Calculated properties

According to PBEsol+D3(BJ), the Br_C defect in orthorhombic Al4CO4 (space group No. 36) (1-in-6 replacement) has a M_tot per cell of 1 Bohr magnetons and a highest spin moment of any atom of 0.430 Bohr magnetons.

According to HISS+SOC, an atomically thin sheet of orthorhombic ZrGeSeTe3 (space group No. 36) (layer count 2) has a calculated direct gap Eg,dir of 1.476 eV.

According to rev-vdW-DF2, ZrPtAl (space group P-62c) has an electronic density of states near the Fermi level (within about 0.4 eV) of 0.470 states/eV per atom.

According to DFT (PBEsol), FeIr5 (space group Cm) has a polycrystalline longitudinal sound velocity of 5.165 km/s, an isotropic aggregate VS of 2.780 km/s and a θD from elastic constants of 386.5 K.

At the r2SCAN+D3(BJ) level, a tetragonal SnMg3Se4(1 0 0) slab (space group No. 121) (9.2 Å thick) shows a work function Φ of 5.46 eV.

According to HSE06 hybrid DFT, the (100) surface of Pd8SbP2 (space group C2/m) (10.6 Å film) has a calculated energy gap of 0.00 eV.

At the HSE06 hybrid DFT level, Li substituting for Ni in L12 MnNi3 (space group Pm-3m) (1 in 24) shows an electronic density of states near the Fermi level (within about 0.4 eV) of 0.299 states/eV per atom, an electron spin polarization in an energy window around EF of -32.17 %, a M_tot per cell of 46.99 Bohr magnetons and a highest spin moment of any atom of 3.974 Bohr magnetons.

According to optB86b-vdW, a MnP-type NiGe(1 1 0) slab (7.2 Å thick) has an electronic density of states near the Fermi level (within about 0.2 eV) of 0.554 states/eV per atom.

According to r2SCAN meta-GGA, the Ag_Ga (q = 0) defect in tetragonal GaAgPt2 (space group No. 123) (32 atoms per supercell) has an electronic density of states near the Fermi level (within about 0.4 eV) of 0.253 states/eV per atom.

At the DFT (PBEsol) level, the Pd_Ag (q = 0) defect in trigonal Ag2PdF6 (space group No. 162) (27-atom supercell, referenced to the pure elements) shows a defect formation energy of 1.12 eV.

According to MACE-MPA-0 (machine-learned potential), hexagonal BeNaP (space group No. 187) has a B0 of 64 GPa.

At the r2SCAN meta-GGA level, monoclinic HgCdMg2Se4 (space group No. 8) shows an electron band mass of 0.15 m_e.

At the r2SCAN meta-GGA level, a hexagonal RuLaMg(10-10) slab (space group No. 189) (18.8 Å thick) shows a γ_surf of 0.79 J m⁻².

According to r2SCAN meta-GGA, a monoclinic Rb2P2MnS6(0 1 0) slab (space group No. 14) (6.1 Å thick) has a highest spin moment of any atom of 4.498 Bohr magnetons.

According to HLE17, rhombohedral TiHfCd2O6 (space group No. 146) (remark: doubtful) has a direction-averaged hole mass mh (harmonic mean) of 2.027 m_e.

According to HSE06 hybrid DFT, a rhombohedral ZnHgS2(11-20) slab (space group No. 160) (7.9 Å thick) has an ionisation energy of 6.48 eV.

At the HSEsol level, the Ti_i (q = 0) defect in orthorhombic Ti4N3 (space group No. 65) (28 atoms per supercell) shows an electronic density of states near the Fermi level (within about 0.4 eV) of 0.367 states/eV per atom.

At the r2SCAN meta-GGA level, monoclinic InPd (space group No. 12) shows a unit-cell edge length a of 13.15 Å, a length of lattice vector b of 4.424 Å and a c-axis lattice parameter of 7.586 Å.

According to WC, a trigonal CdPb2SeTe2(11-20) slab (space group No. 156) (8.7 Å thick) (remark: doubtful: it includes the strain energy of another functional's geometry) has a γ_surf of 0.28 J m⁻².

According to r2SCAN meta-GGA, orthorhombic PrAsTe (space group No. 62) (remark: doubtful: so small a gap may close between the k-points) has a calculated energy gap of 0.06 eV.

At the optB86b-vdW level, the V_Pd (q = 0) defect in tetragonal PdCa3Ba (space group No. 107) (25-atom supercell, referenced to the pure elements) (remark: doubtful: it includes the strain energy of another functional's geometry) shows a defect formation energy of 1.57 eV.

According to OFR2, the Sn_Ge defect in monoclinic KGeH3 (space group No. 11) (1-in-6 replacement) (remark: doubtful: it includes the strain energy of another functional's geometry) has a substitution energy of 0.32 eV.

At the HSE06 hybrid DFT level, the Sn_C defect (site 6 of 8) in monoclinic W3Si5C8 (space group No. 6) (1-in-16 replacement) (remark: doubtful: the cell isn't fully relaxed) shows a substitution energy of 3.42 eV.

Experiment gives AlCu2 (phase not stated) a formation enthalpy of -0.239 eV/atom (298 K). According to DFT (PBEsol), orthorhombic AlCu2 (space group No. 63) has an E_form of -0.22 eV per atom.

At the SCAN level, tetragonal Al4PAs2Sb (space group No. 82) shows a direction-averaged hole mass mh (harmonic mean) of 0.274 m_e.

At the MACE-MPA-0 (machine-learned potential) level, the Pb_Zr defect (site 3 of 4) in tetragonal Zr4HfCN4 (space group No. 107) (1-in-20 replacement) shows a substitution energy of 6.19 eV.

According to DFT (PBEsol), an orthorhombic WTiB2(1 1 0) slab (space group No. 38) (4.4 Å thick) has a work function Φ of 4.53 eV.

At the DFT (PBEsol) level, Si substituting for Al (site 1 of 2) in RhNiAl2 (space group P4/mmm) (1 in 12) shows an electronic density of states near the Fermi level (within about 0.4 eV) of 0.487 states/eV per atom.

At the r2SCAN meta-GGA level, Ru substituting for Rh in ScRhCu2 (space group P4/mmm) (1 in 8) shows a unit-cell edge length a of 3.698 Å, a c-axis lattice parameter of 4.073 Å, a mean distance between the dopant and its 12 nearest neighbours of 2.698 Å and a per-atom volume change ΔV/V0 of -0.114 %.

According to r2SCAN+rVV10, Pb substituting for In in Zr2AgIn (space group I4/mmm) (1 in 8) has an electronic density of states near the Fermi level (within about 0.4 eV) of 0.893 states/eV per atom.

At the PET-OMAD-S+D3(BJ) (machine-learned potential) level, an atomically thin sheet of orthorhombic WSSe (space group No. 58) (layer count 3) shows an energy of cleavage of 0.98 J m⁻².

According to EAM (force field), a tetragonal Pt8Ta(1 1 0) slab (space group No. 139) (5.9 Å thick) has a γ_surf of 1.94 J m⁻².